Simulation summary

* ZrSi2 (zirconium disilicide) (Cmcm, #63), interstitial argon (Ar_i) diffusion, in its equilibrium configuration Ar kicks out a host Si atom and occupies its site: r2SCAN+rVV10 on rescaled r2SCAN geometries (remark: not checked against measurements; the small cell strains the saddle, raising its energy; reaching this path from the most stable site may cost more) migration barrier for diffusion along [100] (without zero-point energy) 0.82 eV, migration barrier for diffusion along [100] (with zero-point energy from r2SCAN) 0.81 eV